Formula & Symmetry & System & experimental value & Functional & Remark & Result \\
\hline
ordered Mg$_{0.5}$Cd$_{0.5}$S & P3m1 & (11-20)-oriented surface, 10.2 Å film & - & PBE+D3 & doubtful: it includes the strain energy of another functional's geometry & surface energy 0.61 J m-2 \\
β-AlGaO$_{3}$ & C2/m & - & - & PBE & - & crystal density 4.622 g/cm^3; mean nearest-neighbour (NN) spacing 1.820 Å; a-axis length 12.27 Å; b lattice parameter 3.023 Å; c-axis lattice parameter 5.761 Å; interaxial angle β in the conventional cell 103.4 degrees \\
Lu$_{2}$Zn$_{17}$ & R-3m & gallium-for-zinc substitution (10-fold site), 1 in 34 & - & PBEsol & - & a-axis length 8.751 Å; c-axis lattice parameter 12.88 Å; doped-site bond distance d$_{avg}$, averaged over the 10 nearest neighbours 2.601 Å; change in cell volume per atom 0.357 % \\
CdZnF4 & Cmmm & (100) surface, 13.9 Å film & - & PBE0@PBE & - & VBM depth below vacuum 10.41 eV \\
TiNbC2 & R-3m & (11-20) surface, 9.3 Å film & - & r²SCAN & - & surface energy 3.58 J m-2 \\
Fe$_{7}$Co$_{5}$Pt$_{2}$ & Cmmm & - & - & PBEsol & - & total magnetic moment per atom 2.10 Bohr magnetons per atom \\
GaAl$_{6}$N$_{7}$ & R3m & - & - & LDA & doubtful: it includes the strain energy of another functional's geometry & E$_{form}$ -1.76 eV/atom \\
Y$_{2}$TaNbO$_{8}$ & P1 & - & - & PBE & - & electron effective mass 1.49 m_e \\
InF$_{3}$ & R-3c & cadmium-for-indium substitution, 1 in 8 & - & SevenNet-0 (machine-learned potential) & - & ΔE$_{sub}$ 3.50 eV \\
In$_{2}$O$_{3}$ & Pbcn & (100)-oriented surface, 8.0 Å film & - & PBEsol & - & mean nearest-neighbour (NN) spacing 2.086 Å; film thickness measured between the outermost atomic centers 6.259 Å; shortest interatomic distance 2.053 Å \\
LuTiN$_{2}$ & P4/mmm & - & - & MACE-MPA-0 (machine-learned potential) & - & V/N 11.5 Å3/atom \\
Sn$_{2}$PbGe$_{5}$Te$_{2}$Se$_{6}$ & Cm & - & - & r2SCAN+rVV10 & doubtful: it includes the strain energy of another functional's geometry & mixing energy relative to SnGe$_{3}$TeSe$_{3}$ and SnPb$_{3}$TeSe$_{3}$ in the Pm structure 22.55 meV atom⁻¹ \\
InGaBAs$_{3}$ & P3m1 & (11-20)-oriented surface, 5.8 Å film & - & PET-OMAD-S (machine-learned potential) & - & surface energy 0.32 J m-2 \\
NaYF$_{4}$ & R-3m & scandium-for-yttrium substitution, 1 in 4 & - & PBE & - & a-axis length 3.907 Å; doped-site bond distance d$_{avg}$, averaged over the 8 nearest neighbours 2.198 Å \\
In3Ga3Sb5P & P31m & - & - & PBEsol & - & crystal density 5.529 g/cm^3; mean nearest-neighbour (NN) spacing 2.581 Å; a-axis length 7.576 Å; c-axis lattice parameter 7.211 Å; mean interatomic distance between antimony and its 4 nearest neighbouring atoms 2.729 Å; mean interatomic distance between phosphorus and its 4 nearest neighbouring atoms 2.497 Å \\
TaNb2N3 & P-62m & - & - & PET-OMat-S (machine-learned potential) & - & E$_{form}$ -1.09 eV/atom \\
Ag$_{2}$CuSn & P2$_{1}$/m & (010)-oriented surface, 6.9 Å film & - & r²SCAN & doubtful: it includes the strain energy of another functional's geometry & surface energy 0.74 J m-2 \\
Mg$_{5}$ZnS$_{2}$Se$_{3}$Te & Pm & - & - & r²SCAN & - & electron effective mass 0.23 m_e \\
MnCr$_{2}$S$_{4}$ & I4$_{1}$/amd & indium-for-manganese substitution, 1 in 4 & - & PBE & - & ΔE$_{sub}$ 0.63 eV \\
MnAs & Pnma & (100)-oriented surface, 10.8 Å film & - & PBEsol & - & surface energy 2.06 J m-2 \\
CuSi$_{2}$N$_{3}$ & Cmc2$_{1}$ & (110)-oriented surface, 9.5 Å film & - & PBEsol & - & EA 2.55 eV \\
Li$_{2}$TaNbN$_{4}$ & C2/m & - & - & PBE0@PBE & - & calculated direct gap E$_{g}$,dir 2.779 eV \\
SiO$_{2}$ & Pna2$_{1}$ & (010)-oriented surface, 10.6 Å film & SiO2 (amorphous): electron affinity 0.9 eV (300 K, approximate) & PBE & - & EA 4.27 eV \\
PdTe$_{2}$ & Pa-3 & neutral palladium-site vacancy, 24-atom cell & - & PBEsol & - & average outward relaxation of the first-neighbor shell around the defect -0.053 Å; displacement d$_{max}$ of the most displaced host atom 0.062 Å \\